Calculated properties

r²SCAN+rVV10 gives a surface O atom (bonded to Si, and to Al of the adsorbate; 0.3 Å below the adsorbate-free surface's top heavy atom) beside the adsorbed product of the step O-H* + AlCl3 → O-AlCl2* + HCl on α-cristobalite SiO2(101) surface with 4.9 single silanol groups per nm² (adsorbed at an areal density of 0.61/nm²) (remark: the product may have lower forms) an O-Si bond distance of 1.60 angstrom and an O–Al bond length to the adsorbate of 1.71 angstrom.